At the r²SCAN+rVV10 level, amorphous Ta51Al31Nb18 oxide (remark: a learned potential made the glass) shows a Born effective charge averaged over Al atoms of 3.25 e, a Born effective charge averaged over Nb atoms of 5.64 e, a Born effective charge averaged over O atoms of -2.27 e and a Born effective charge averaged over Ta atoms of 5.81 e.
At the r²SCAN level, glassy Si:H (46 at.% H, 1.704 g/cc) (remark: a learned potential made the glass) shows a total dielectric constant (electronic + ionic) of 8.792.
At the r²SCAN with HSE06's shift level, glassy SiAlON (31.9 at.% Si, 9 at.% Al, 22.4 at.% O and 36.6 at.% N) (remark: a learned potential made the glass) shows a theoretical Tauc bandgap Eg of 4.967 eV and a n (λ = 633 nm) of 1.876.
According to r²SCAN with HSE06's shift, glassy Se-Sb-Si (15 at.% Sb and 15 at.% Si, balance Se) (remark: a learned potential made the glass) has a n (λ = 1550 nm) of 2.595.
At the r²SCAN+rVV10 level, glassy indium silicon tin oxide (In0.88Si0.06Sn0.06O1.56) (remark: a learned potential made the glass; this method failed its lab check; its conductivities tend to be low) shows a thermal conductivity at 100 K from Allen-Feldman theory of 0.435 W/m·K, a thermal conductivity at 150 K from Allen-Feldman theory of 0.567 W/m·K, a thermal conductivity at 200 K from Allen-Feldman theory of 0.657 W/m·K, a thermal conductivity at 250 K from Allen-Feldman theory of 0.718 W/m·K, a thermal conductivity at 400 K from Allen-Feldman theory of 0.809 W/m·K and a thermal conductivity at 500 K from Allen-Feldman theory of 0.836 W/m·K.
According to HSE, Ge incorporated on the Si site in glassy Si4N2O5 (site-averaged) (remark: this method missed its lab check in oxides; a learned potential made the glass; HSE06 spreads holes too much in silica; often inside a band) has an unrelaxed charge transition level from E_VBM, -1 → -2 in the -1 geometry of 5.68 eV and an unrelaxed charge transition level, energy below E_CBM, -1 → -2 in the -1 geometry of -0.14 eV.
At the r²SCAN+rVV10 level, glassy zinc germanium silicon indium oxide (Ge/(Zn+Ge+Si+In) = 0.3, Si/(Zn+Ge+Si+In) = 0.2, In/(Zn+Ge+Si+In) = 0.08) (remark: a learned potential made the glass; this method failed its lab check; its conductivities tend to be low) shows a thermal conductivity at 600 K from Allen-Feldman theory of 0.733 W/m·K.
At the r²SCAN+rVV10 level, glassy Te-Si-In (29 at.% Si and 20 at.% In, balance Te) (remark: a learned potential made the glass) shows a Born effective charge averaged over In atoms of 2.54 e, a Born effective charge averaged over Si atoms of 1.14 e and a Born effective charge averaged over Te atoms of -1.64 e.
At the r²SCAN+rVV10 level, glassy Se-Sb-Ge (32 at.% Sb and 7 at.% Ge, balance Se) (remark: a learned potential made the glass) shows a harmonic cV at 500 K of 0.267 J/g·K and a harmonic cV at 600 K of 0.268 J/g·K.
At the r²SCAN with HSE06's shift level, amorphous Zn76Ge15Si9 oxide (remark: a learned potential made the glass) shows a n (λ = 633 nm) of 1.912.
According to r²SCAN+rVV10, glassy germanium niobium silicon oxide (Nb/(Ge+Nb+Si) = 0.32, Si/(Ge+Nb+Si) = 0.24) (remark: a learned potential made the glass; the cells have voids; this method failed its lab check; its conductivities tend to be low) has a thermal conductivity at 600 K from Allen-Feldman theory of 0.701 W/m·K.
According to r²SCAN+rVV10, glassy Se-Ge-Te (38 at.% Ge and 22 at.% Te, balance Se) (remark: a learned potential made the glass) has an electronic contribution to the dielectric constant of 10.1 and a static dielectric constant (electronic + ionic) of 17.6.
At the r²SCAN+rVV10 level, amorphous Hf51Zr29Y12Ti8 oxide (remark: a learned potential made the glass; this method failed its lab check; its conductivities tend to be low) shows a thermal conductivity at 600 K from Allen-Feldman theory of 1.04 W/m·K.
According to r²SCAN+rVV10, glassy Si0.837C0.163:H (8 at.% H, 2.190 g/cc) (remark: a learned potential made the glass) has a 300 K min. thermal conductivity (Cahill-Pohl) of 1.1 W/m·K, a high-T Cahill-Watson-Pohl minimum thermal conductivity of 1.4 W/m·K, a longitudinal sound velocity of 7.49 km s⁻¹ and a shear sound velocity of 4.58 km s⁻¹.
At the r²SCAN+rVV10 level, amorphous Hf67Zr25Zn8 oxide (remark: a learned potential made the glass; this method failed its lab check; its conductivities tend to be low) shows a κAF at 300 K of 0.865 W/m·K and a 300 K thermal diffusivity of 0.341 mm²/s.
According to r²SCAN+rVV10, glassy Si0.603C0.397:H (32 at.% H, 2.045 g/cc) (remark: a learned potential made the glass; the alloy has partly unmixed) has a harmonic cV at 500 K of 1.18 J/g·K and a harmonic cV at 600 K of 1.27 J/g·K.